Relaxed structures from a DFT study of interstitial H near the interface of SiO2 on the polar faces of Al0.25Ga0.75N

They can include metastable forms and reference structures, such as a clean host or a free molecule. Learned potentials proposed many of the starting structures, and made any amorphous part.

A periodic cell (Al20Ga59H7N75O73Si33, charge +1), relaxed in r2SCAN:
267
Lattice="11.4786 0 0 -0.4415 11.4701 0 0.8757 -0.6175 24.9292" pbc="T T T"
N 2.29 8.831 0.45
N 8.487 7.169 0.496
N 4.618 11.055 0.581
N 9.397 4.148 0.686
N 6.235 4.887 0.749
N 3.29 5.71 0.721
N 0.154 6.438 0.707
N 5.415 7.927 0.685
N 1.029 3.386 0.85
N 10.746 9.555 0.849
N 7.779 10.319 0.845
N 1.872 0.406 0.872
N 10.368 1.125 0.933
N 7.219 1.897 0.87
N 4.128 2.69 0.953
Ga 10.286 7.703 1.232
Ga 4.088 9.294 1.21
Ga 6.785 0.077 1.345
Ga 3.74 0.841 1.3
Ga 11.149 4.691 1.336
Ga 8.025 5.397 1.252
Ga 1.915 7.023 1.264
Ga 7.212 8.51 1.304
Al 1.044 10.057 1.28
Ga 9.008 2.384 1.405
Ga 2.781 3.968 1.423
Al 5.015 6.168 1.374
Al 9.479 10.848 1.437
Al 0.588 1.649 1.459
Ga 5.905 3.163 1.499
N 8.033 5.442 3.245
N 10.273 7.714 3.217
N 4.105 9.22 3.221
N 1.099 9.976 3.202
N 6.773 0.082 3.302
N 3.725 0.849 3.282
N 0.624 1.639 3.325
N 11.168 4.683 3.286
N 5.005 6.213 3.279
N 1.971 7.005 3.257
N 7.158 8.479 3.259
N 9.442 10.789 3.314
N 8.972 2.399 3.354
N 5.907 3.199 3.415
N 2.806 3.991 3.361
Ga 1.95 0.323 3.867
Ga 10.322 1.118 3.927
Ga 4.119 2.647 3.94
Ga 1.03 3.431 3.942
Ga 9.391 4.205 3.92
Al 6.318 4.969 3.917
Al 3.261 5.741 3.903
Ga 0.164 6.473 3.867
Ga 8.512 7.215 3.886
Al 5.422 7.982 3.859
Al 2.381 8.753 3.874
Ga 10.78 9.495 3.857
Ga 7.659 10.268 3.91
Ga 4.571 11.015 3.909
Ga 7.207 1.867 3.962
N 1.942 0.335 5.818
N 6.327 4.965 5.82
N 3.235 5.748 5.813
N 8.523 7.237 5.849
N 5.416 8.019 5.779
N 2.407 8.729 5.808
N 10.776 9.505 5.814
N 10.32 1.106 5.871
N 7.191 1.832 5.906
N 4.115 2.643 5.888
N 0.997 3.44 5.879
N 9.444 4.209 5.874
N 0.189 6.44 5.851
N 7.624 10.303 5.879
N 4.6 11.002 5.886
Ga 8.978 2.396 6.446
Al 1.929 6.974 6.414
Ga 10.307 7.73 6.44
Al 4.142 9.249 6.439
Ga 1.064 10.025 6.435
Ga 9.433 10.773 6.439
Al 6.765 0.082 6.476
Ga 3.702 0.835 6.471
Ga 0.624 1.618 6.457
Ga 5.897 3.179 6.484
Ga 2.782 3.951 6.453
Al 11.185 4.687 6.452
Ga 8.082 5.453 6.511
Ga 5.011 6.238 6.492
Ga 7.176 8.498 6.482
N 11.187 4.653 8.347
N 1.935 6.949 8.325
N 6.765 0.099 8.385
N 3.677 0.877 8.438
N 0.662 1.572 8.407
N 8.975 2.384 8.373
N 5.87 3.217 8.449
N 2.814 3.908 8.398
N 10.283 7.753 8.396
N 4.183 9.224 8.362
N 1.08 10.086 8.407
N 9.444 10.76 8.396
N 8.041 5.432 8.476
N 5.065 6.236 8.5
N 7.136 8.471 8.467
Ga 10.322 1.117 8.931
Al 4.122 2.667 8.942
Ga 0.126 6.449 8.931
Ga 2.386 8.749 8.904
Al 1.959 0.359 9.037
Ga 7.212 1.902 9.021
Ga 1.04 3.379 9.043
Ga 9.421 4.155 9.027
Ga 3.28 5.673 9.027
Ga 10.803 9.513 9.026
Ga 7.654 10.273 8.975
Ga 4.562 11.033 9.017
Al 6.323 4.94 9.131
Ga 8.523 7.226 9.079
Al 5.418 7.996 9.127
N 10.313 1.131 10.845
N 4.094 2.715 10.787
N 2.373 8.675 10.842
N 0.159 6.479 10.864
N 7.703 10.275 10.936
N 1.988 0.375 10.995
N 7.264 1.896 10.984
N 0.998 3.29 11.002
N 9.438 4.087 10.954
N 3.214 5.712 11.026
N 8.54 7.237 11.039
N 10.855 9.549 11.039
N 4.54 11.012 11.021
N 6.322 4.92 11.103
Al 1.885 6.944 11.175
N 5.353 8.076 11.152
Ga 9.484 10.825 11.342
Ga 6.792 0.11 11.525
Ga 3.796 0.985 11.481
Ga 11.21 4.662 11.527
Al 0.552 1.515 11.577
Al 9.028 2.345 11.569
Ga 5.827 3.069 11.588
Ga 7.214 8.52 11.578
Ga 1.194 10.038 11.579
Ga 2.757 3.88 11.664
Ga 8.164 5.389 11.657
Ga 10.349 7.726 11.716
Al 3.939 9.329 11.655
Ga 4.979 6.197 11.809
O 5.12 1.979 13.05
O 2.628 9.737 13.094
O 11.662 0.84 13.161
H 2.821 3.786 13.183
H 10.468 7.886 13.241
O 6.926 -0.201 13.285
O 9.293 2.046 13.258
O 11.4 5.171 13.258
O 8.707 5.379 13.382
O 7.561 8.906 13.537
O 5.048 6.099 13.642
Si 10.296 1.041 14.022
H 7.983 8.214 14.067
O 9.05 11.026 14.059
Si 10.101 5.272 14.191
Si 7.505 10.493 14.197
O 3.316 7.736 14.622
Si 5.221 2.307 14.654
Si 2.963 9.301 14.678
O 6.394 3.453 14.773
O 4.309 10.146 14.89
Si 4.179 6.397 14.974
O 3.741 2.74 15.145
O 10.142 4.007 15.188
O 3.043 5.263 15.237
O 10.132 6.566 15.207
O 10.7 1.502 15.511
O 5.65 1.059 15.582
O 6.808 10.424 15.645
O 1.166 3.324 15.678
Si 2.714 3.789 15.827
O 1.851 9.54 15.816
O 7.79 5.598 15.908
Si 5.272 10.953 15.9
Si 11.088 3.008 16.012
Si 7.134 4.089 16.081
O 5.078 6.623 16.345
Si 8.988 6.654 16.334
O 8.639 8.263 16.478
O 10.91 9.66 16.649
O 8.142 3.012 16.737
O 5.934 4.298 17.152
Si 0.954 9.402 17.179
Si 9.464 9.399 17.344
O 3.002 3.81 17.394
O 4.742 10.598 17.366
O 10.628 3.123 17.572
O 8.604 10.752 17.593
Si 5.594 5.791 17.683
O 9.49 6.2 17.794
O 1.056 7.945 17.923
Si 9.076 2.979 18.077
O 1.427 10.551 18.24
O 6.93 6.303 18.5
O 4.387 5.66 18.737
Si 3.128 4.63 18.761
O 9.834 8.901 18.841
Si 5.33 -0.429 18.922
Si 8.457 0.046 18.928
O 8.901 1.588 18.855
O 1.818 5.557 18.966
Si 8.427 5.786 18.958
O 6.877 -0.051 19.08
O 4.471 0.929 19.149
O 8.565 4.171 19.066
Si 1.373 7.078 19.287
Si 1.661 -0.362 19.769
O 3.367 3.455 19.83
O 4.438 9.755 19.814
O 2.072 1.189 19.979
O 2.602 7.825 20.019
Si 3.551 1.877 20.111
Si 9.921 9.84 20.178
O 8.616 10.776 20.24
O 11.157 10.871 20.158
O 8.896 6.491 20.323
O 11.568 6.9 20.28
Si 3.253 9.122 20.732
O 2.116 10.272 20.82
Si 10.185 7.131 21.078
O 10.024 8.726 21.323
O 4.301 1.907 21.537
O 5.794 -0.242 22.066
O 3.636 8.676 22.251
Si 5.238 1.16 22.6
O 10.116 6.464 22.583
O 6.147 8.634 23.15
O 5.352 4.188 23.227
O 1.554 7.303 23.237
O 11.48 4.266 23.283
O 2.752 4.694 23.343
O 6.436 1.934 23.38
O 10.193 1.905 23.384
O 8.78 4.101 23.382
O 7.397 6.249 23.397
O 1.55 0.875 23.498
O 4.674 6.608 23.539
Ga 6.016 10.374 23.508
O 8.203 -0.566 23.564
O 8.729 8.323 23.575
Si 2.691 8.374 23.556
O 10.339 10.342 23.619
O 4.136 0.622 23.743
Ga 7.018 3.715 23.727
Ga 1.188 5.564 23.678
Si 8.953 6.737 23.686
O 1.984 9.852 23.684
Si 10.207 3.452 23.795
Si 4.202 5.071 23.844
Si 6.147 7.234 23.833
Ga 11.282 0.586 23.878
Si 2.711 -0.067 24.039
Si 8.864 9.853 24
H 8.059 1.253 24.773
H 1.934 2.756 24.753
H 11.567 9.032 24.757
H 5.103 2.119 24.869

A periodic cell (Al20Ga59H7N75O73Si33, net moment 1 μB), relaxed in r2SCAN:
267
Lattice="11.4786 0 0 -0.4415 11.4701 0 0.8757 -0.6175 24.9292" pbc="T T T"
N 2.285 8.851 0.411
N 8.483 7.196 0.492
N 4.609 11.069 0.554
N 9.386 4.168 0.651
N 6.233 4.909 0.714
N 3.281 5.73 0.686
N 0.141 6.458 0.668
N 5.417 7.942 0.651
N 1.864 0.428 0.836
N 7.209 1.915 0.836
N 1.018 3.407 0.814
N 10.744 9.579 0.809
N 7.771 10.333 0.811
N 10.359 1.147 0.9
N 4.117 2.713 0.928
Ga 8.018 5.418 1.232
Ga 1.903 7.041 1.227
Ga 10.282 7.728 1.207
Ga 4.081 9.305 1.179
Ga 6.779 0.097 1.315
Ga 3.73 0.862 1.276
Ga 11.136 4.711 1.302
Al 5.005 6.185 1.342
Ga 7.203 8.529 1.287
Al 1.038 10.079 1.251
Al 0.577 1.671 1.427
Ga 8.995 2.404 1.373
Ga 2.767 3.99 1.395
Al 9.472 10.868 1.402
Ga 5.896 3.183 1.466
N 3.702 0.869 3.248
N 11.143 4.705 3.247
N 8.011 5.462 3.214
N 4.984 6.232 3.242
N 1.948 7.027 3.215
N 10.252 7.738 3.18
N 7.134 8.501 3.228
N 4.082 9.239 3.181
N 1.076 10.001 3.166
N 6.75 0.105 3.264
N 0.603 1.661 3.29
N 8.948 2.421 3.315
N 2.782 4.013 3.327
N 9.42 10.811 3.274
N 5.886 3.221 3.377
Ga 1.925 0.346 3.844
Ga 0.138 6.495 3.835
Al 5.398 8.002 3.829
Al 2.356 8.774 3.838
Ga 10.755 9.517 3.827
Ga 10.297 1.142 3.892
Ga 7.183 1.889 3.935
Ga 4.098 2.669 3.908
Ga 1.004 3.455 3.911
Ga 9.368 4.224 3.893
Al 6.294 4.989 3.889
Al 3.237 5.763 3.871
Ga 8.49 7.236 3.856
Ga 7.634 10.291 3.879
Ga 4.548 11.036 3.877
N 5.38 8.042 5.737
N 1.903 0.359 5.793
N 10.279 1.133 5.825
N 4.081 2.663 5.846
N 0.959 3.466 5.841
N 9.409 4.231 5.839
N 6.292 4.986 5.783
N 3.197 5.771 5.773
N 0.149 6.464 5.807
N 8.487 7.258 5.805
N 2.367 8.755 5.761
N 10.733 9.527 5.775
N 7.583 10.328 5.832
N 4.563 11.026 5.844
N 7.155 1.855 5.87
Al 6.727 0.105 6.447
Ga 3.669 0.859 6.443
Ga 0.573 1.648 6.426
Ga 8.942 2.419 6.426
Ga 2.747 3.969 6.417
Al 11.147 4.715 6.425
Al 1.887 6.999 6.372
Ga 10.265 7.75 6.413
Al 4.104 9.27 6.399
Ga 1.017 10.042 6.404
Ga 9.387 10.803 6.4
Ga 5.861 3.202 6.46
Ga 8.045 5.478 6.483
Ga 4.977 6.261 6.464
Ga 7.144 8.522 6.451
N 6.709 0.124 8.344
N 8.93 2.41 8.345
N 11.141 4.687 8.313
N 1.876 6.984 8.266
N 4.13 9.245 8.306
N 9.378 10.796 8.334
N 3.629 0.898 8.41
N 0.591 1.608 8.369
N 5.818 3.239 8.416
N 2.771 3.92 8.351
N 7.994 5.456 8.434
N 10.225 7.771 8.359
N 7.101 8.497 8.41
N 1.006 10.102 8.375
N 5.018 6.258 8.451
Al 1.889 0.388 8.948
Ga 10.255 1.125 8.935
Al 4.077 2.695 8.926
Ga 0.078 6.483 8.915
Ga 2.34 8.77 8.86
Ga 7.163 1.924 9.002
Ga 0.992 3.416 9.011
Ga 9.372 4.187 9.004
Ga 3.219 5.701 8.969
Ga 10.691 9.542 8.988
Ga 7.603 10.299 8.966
Ga 4.521 11.035 8.991
Al 6.28 4.965 9.104
Ga 8.465 7.247 9.073
Al 5.386 8.028 9.089
N 10.246 1.141 10.841
N 4.043 2.718 10.786
N 11.58 6.517 10.844
N 2.3 8.721 10.806
N 1.89 0.39 10.898
N 7.216 1.923 10.944
N 9.392 4.125 10.923
N 3.115 5.72 10.918
N 7.63 10.317 10.883
N 0.953 3.326 10.964
N 8.483 7.249 11.019
N 5.322 8.132 11.031
N 10.707 9.577 10.985
N 4.467 11.011 10.997
N 6.291 4.936 11.056
Al 1.828 6.976 11.167
Ga 3.694 0.957 11.318
Ga 1.033 10.048 11.314
Ga 6.726 0.135 11.504
Al 0.489 1.563 11.511
Al 8.974 2.386 11.54
Ga 11.158 4.697 11.506
Ga 9.359 10.861 11.495
Ga 5.796 3.108 11.588
Ga 2.711 3.921 11.643
Ga 7.164 8.56 11.638
Ga 8.116 5.42 11.666
Ga 4.905 6.259 11.75
Ga 10.263 7.748 11.712
Al 3.911 9.287 11.675
O 11.698 0.965 13.125
O 5.241 2.176 13.114
O 9.309 2.171 13.234
H 2.775 3.886 13.172
O 11.324 5.175 13.247
H 10.469 7.896 13.224
O 2.909 9.371 13.191
O 6.898 -0.058 13.271
O 8.635 5.29 13.415
O 7.498 8.935 13.412
O 9.06 11.073 13.705
Si 10.298 1.111 13.932
Si 7.475 10.428 14.009
Si 10.044 5.248 14.212
O 5.445 6.125 14.442
Si 5.318 2.388 14.714
H 6.374 6.078 14.712
Si 3.117 9.268 14.815
O 6.468 3.523 14.969
O 4.297 10.327 15.026
O 3.812 2.781 15.186
O 10.062 6.545 15.228
O 3.587 7.787 15.192
O 10.201 4.018 15.259
O 10.701 1.494 15.453
O 3.144 5.299 15.519
O 6.93 10.488 15.543
O 5.771 1.151 15.647
Si 4.318 6.424 15.58
O 1.247 3.314 15.762
O 1.823 9.535 15.779
Si 5.43 11.039 15.914
Si 11.151 2.973 16.018
Si 2.801 3.767 15.958
O 7.745 5.597 16.056
Si 7.191 4.055 16.303
Si 8.976 6.648 16.404
O 8.603 8.224 16.615
O 10.872 9.638 16.718
O 8.257 3.005 16.9
O 5.05 6.584 17.032
Si 0.954 9.404 17.154
O 6.046 4.2 17.439
Si 9.431 9.363 17.433
O 5.027 10.662 17.425
O 3.155 3.687 17.52
O 10.761 3.008 17.603
O 8.536 10.688 17.732
O 9.521 6.139 17.843
O 1.101 7.972 17.956
Si 9.244 2.901 18.194
Si 5.682 5.597 18.17
O 1.431 10.572 18.199
O 1.895 5.548 18.848
Si 3.122 4.497 18.905
O 7.047 6.116 18.898
O 9.826 8.832 18.916
Si 5.391 -0.338 18.964
O 9.062 1.513 18.98
Si 8.476 0.018 19.079
O 4.447 0.981 19.106
Si 8.616 5.689 19.114
O 8.836 4.086 19.234
O 4.507 5.294 19.223
O 6.898 0.099 19.312
Si 1.512 7.063 19.259
Si 1.635 -0.489 19.763
O 4.415 9.858 19.835
O 2.852 7.699 19.911
O 3.011 3.323 19.979
O 11.106 10.882 20.093
O 2.125 0.98 20.172
Si 3.516 1.807 20.168
Si 9.939 9.787 20.229
O 9.151 6.423 20.433
O 11.793 6.893 20.367
O 8.6 10.669 20.368
Si 3.293 9.051 20.685
O 1.956 9.957 20.745
Si 10.407 7.121 21.164
O 10.212 8.71 21.379
O 4.412 1.941 21.499
O 5.787 -0.244 22.086
O 3.663 8.655 22.222
Si 5.282 1.181 22.601
O 10.269 6.498 22.694
O 6.177 8.637 23.113
O 5.347 4.168 23.218
O 1.555 7.331 23.21
O 8.797 4.129 23.335
O 11.518 4.228 23.26
O 2.753 4.737 23.3
O 6.487 1.944 23.373
O 10.172 1.914 23.356
O 7.443 6.266 23.369
O 8.202 -0.553 23.541
O 1.545 0.899 23.468
O 4.716 6.603 23.497
O 8.754 8.341 23.527
Si 2.696 8.4 23.52
Ga 6.02 10.366 23.506
Ga 1.174 5.585 23.642
O 2.021 9.892 23.623
O 10.338 10.366 23.593
O 4.128 0.691 23.717
Ga 7.034 3.739 23.7
Si 8.997 6.762 23.683
Ga 11.278 0.609 23.849
Si 10.211 3.461 23.763
Si 4.207 5.083 23.811
Si 6.178 7.239 23.8
Si 2.718 -0.029 24.008
Si 8.866 9.869 23.97
H 8.042 1.273 24.739
H 1.919 2.779 24.717
H 11.562 9.05 24.717
H 5.08 2.148 24.845

A periodic cell (Al20Ga59H7N75O73Si33, net moment 1 μB), relaxed in r2SCAN:
267
Lattice="11.4786 0 0 -0.4415 11.4701 0 0.8757 -0.6175 24.9292" pbc="T T T"
N 2.258 8.843 0.429
N 8.454 7.186 0.497
N 4.584 11.059 0.562
N 9.36 4.159 0.663
N 6.204 4.896 0.726
N 3.259 5.72 0.693
N 0.118 6.447 0.675
N 5.388 7.933 0.662
N 7.18 1.905 0.849
N 0.993 3.396 0.826
N 10.711 9.562 0.825
N 7.741 10.324 0.818
N 1.828 0.411 0.855
N 10.332 1.139 0.912
N 4.09 2.702 0.938
Ga 7.99 5.407 1.24
Ga 1.88 7.029 1.238
Ga 10.254 7.712 1.217
Ga 4.055 9.297 1.192
Ga 6.749 0.085 1.326
Ga 3.701 0.849 1.277
Ga 11.113 4.7 1.313
Ga 7.176 8.52 1.296
Al 1.006 10.064 1.266
Al 0.55 1.66 1.442
Ga 8.967 2.395 1.384
Ga 2.743 3.98 1.406
Al 4.98 6.176 1.355
Al 9.442 10.857 1.409
Ga 5.867 3.172 1.482
N 7.986 5.447 3.224
N 1.929 7.009 3.225
N 10.23 7.718 3.193
N 7.111 8.486 3.24
N 4.061 9.225 3.194
N 1.054 9.982 3.179
N 6.725 0.091 3.277
N 3.681 0.857 3.256
N 0.58 1.651 3.304
N 8.923 2.409 3.328
N 2.762 3.999 3.339
N 11.124 4.69 3.258
N 4.962 6.218 3.257
N 9.395 10.798 3.282
N 5.86 3.208 3.394
Ga 1.905 0.331 3.848
Ga 0.122 6.479 3.849
Al 5.375 7.987 3.844
Ga 10.731 9.502 3.833
Ga 10.274 1.128 3.899
Ga 7.159 1.876 3.946
Ga 4.073 2.654 3.927
Ga 0.987 3.443 3.927
Ga 9.347 4.213 3.903
Al 6.271 4.975 3.905
Al 3.217 5.748 3.888
Ga 8.466 7.22 3.866
Al 2.336 8.756 3.85
Ga 7.611 10.277 3.887
Ga 4.522 11.021 3.891
N 1.888 0.342 5.793
N 10.261 1.118 5.832
N 9.395 4.218 5.85
N 6.272 4.967 5.803
N 3.183 5.751 5.793
N 0.142 6.445 5.822
N 8.466 7.236 5.817
N 5.359 8.019 5.757
N 2.355 8.73 5.77
N 10.714 9.509 5.777
N 7.562 10.308 5.844
N 7.134 1.84 5.883
N 4.061 2.648 5.872
N 0.949 3.452 5.859
N 4.54 11.005 5.86
Ga 0.563 1.628 6.427
Ga 8.923 2.406 6.427
Al 11.134 4.697 6.441
Al 1.881 6.981 6.403
Ga 10.251 7.728 6.41
Al 4.082 9.248 6.423
Ga 1.007 10.021 6.4
Ga 9.371 10.784 6.402
Al 6.704 0.087 6.452
Ga 3.645 0.84 6.463
Ga 5.841 3.185 6.483
Ga 2.734 3.96 6.454
Ga 8.027 5.455 6.499
Ga 4.956 6.238 6.489
Ga 7.122 8.5 6.457
N 8.91 2.4 8.347
N 11.13 4.664 8.33
N 1.883 6.96 8.301
N 10.217 7.737 8.348
N 4.118 9.215 8.333
N 1.001 10.076 8.343
N 9.363 10.778 8.341
N 6.693 0.104 8.35
N 3.609 0.876 8.431
N 0.585 1.588 8.363
N 5.807 3.22 8.445
N 2.766 3.917 8.399
N 7.08 8.469 8.426
N 7.978 5.428 8.456
N 5.005 6.227 8.485
Ga 10.25 1.126 8.902
Ga 0.082 6.465 8.921
Ga 2.311 8.768 8.93
Ga 7.58 10.277 8.94
Al 1.858 0.341 8.98
Ga 7.153 1.9 9.009
Al 4.065 2.67 8.957
Ga 0.983 3.388 9.024
Ga 9.365 4.165 9.022
Ga 3.214 5.694 9.05
Ga 10.716 9.511 8.965
Ga 4.502 11.01 8.998
Al 6.266 4.942 9.141
Ga 8.464 7.222 9.057
Al 5.363 7.989 9.105
N 10.234 1.14 10.815
N 4.046 2.68 10.82
N 11.592 6.503 10.844
N 2.297 8.721 10.842
N 1.846 0.37 10.885
N 9.387 4.097 10.95
N 10.687 9.532 10.905
N 7.597 10.287 10.889
N 7.215 1.889 10.952
N 0.947 3.313 10.974
N 8.473 7.22 11.011
N 4.461 10.979 11.004
N 6.273 4.922 11.115
N 3.153 5.728 11.053
N 5.33 8.045 11.081
Al 1.83 6.997 11.237
Ga 3.63 0.898 11.275
Ga 9.381 10.826 11.267
Ga 6.695 0.12 11.518
Al 0.486 1.536 11.515
Ga 11.167 4.69 11.505
Ga 7.161 8.521 11.535
Al 8.966 2.351 11.56
Ga 5.795 3.068 11.61
Ga 2.702 3.877 11.679
Ga 8.124 5.395 11.688
Ga 10.276 7.754 11.662
Al 3.916 9.239 11.676
Ga 0.98 10.028 11.698
Ga 4.936 6.217 11.827
O 11.631 0.96 13.124
O 5.356 2.132 13.145
H 2.775 3.765 13.199
O 11.421 5.206 13.228
H 10.367 7.902 13.19
O 6.87 -0.263 13.261
O 9.232 2.089 13.259
O 3.179 9.083 13.263
O 8.738 5.406 13.406
O 7.599 8.903 13.49
O 5.043 6.27 13.666
H 8.135 8.237 13.948
Si 10.273 1.094 13.991
O 9.031 11.071 14.009
Si 10.146 5.296 14.197
Si 7.504 10.485 14.154
Si 5.398 2.399 14.732
Si 3.211 9.206 14.878
O 6.511 3.579 14.955
O 4.177 10.476 15.083
O 3.888 2.768 15.189
O 10.268 4.03 15.196
Si 4.4 6.372 15.15
O 10.206 6.58 15.228
O 3.165 5.3 15.261
O 3.804 7.837 15.446
O 10.744 1.522 15.477
O 6.836 10.398 15.612
O 5.892 1.176 15.674
O 1.301 3.319 15.653
Si 2.839 3.814 15.831
O 1.846 9.429 15.755
Si 11.22 3.003 15.981
Si 5.372 11.066 15.97
O 7.995 5.495 16.091
Si 7.334 4 16.276
O 5.427 6.242 16.422
Si 9.13 6.629 16.422
O 8.699 8.215 16.565
O 10.937 9.661 16.712
O 8.383 2.886 16.796
Si 1.01 9.38 17.147
O 3.135 3.84 17.402
Si 9.501 9.368 17.415
O 6.26 4.082 17.498
O 5.004 10.676 17.477
O 10.855 3.083 17.571
O 8.603 10.695 17.693
Si 5.835 5.602 17.865
O 9.7 6.219 17.877
O 1.097 7.958 17.971
Si 9.328 2.907 18.127
O 1.529 10.55 18.178
O 7.136 6.213 18.666
Si 3.243 4.638 18.78
O 4.56 5.591 18.845
O 9.177 1.533 18.946
O 9.883 8.853 18.906
Si 5.488 -0.366 19.028
Si 8.58 0.041 19.046
O 1.957 5.594 18.951
Si 8.663 5.731 19.036
O 8.85 4.119 19.107
O 4.56 0.952 19.217
O 7.005 0.093 19.287
Si 1.495 7.098 19.306
Si 1.747 -0.367 19.699
O 2.114 1.193 19.917
O 3.39 3.458 19.855
O 4.583 9.785 19.873
O 2.743 7.854 20
Si 3.579 1.885 20.122
O 11.252 10.844 20.107
Si 10.034 9.802 20.22
O 8.727 10.728 20.344
O 9.102 6.425 20.417
O 11.749 6.873 20.372
Si 3.357 9.157 20.733
O 2.213 10.3 20.77
Si 10.363 7.114 21.159
O 10.213 8.711 21.377
O 4.254 1.921 21.586
O 5.769 -0.224 22.074
O 3.657 8.717 22.276
Si 5.211 1.169 22.62
O 10.221 6.485 22.685
O 6.162 8.638 23.127
O 5.335 4.199 23.202
O 1.557 7.307 23.204
O 8.762 4.111 23.348
O 11.485 4.227 23.269
O 2.732 4.714 23.313
O 6.411 1.945 23.393
O 10.149 1.906 23.366
O 7.41 6.264 23.381
O 8.173 -0.554 23.546
O 1.524 0.889 23.477
O 4.674 6.614 23.511
O 8.734 8.339 23.529
Si 2.671 8.394 23.541
Ga 5.988 10.371 23.502
Ga 1.156 5.57 23.649
O 10.31 10.362 23.609
Ga 7 3.731 23.711
Si 8.964 6.759 23.688
O 1.938 9.862 23.655
O 4.112 0.613 23.758
Si 10.182 3.454 23.773
Si 4.183 5.083 23.816
Si 6.145 7.237 23.811
Ga 11.255 0.604 23.861
Si 2.674 -0.062 24.025
Si 8.835 9.866 23.976
H 1.898 2.766 24.73
H 11.535 9.036 24.733
H 8.016 1.263 24.753
H 5.07 2.14 24.856
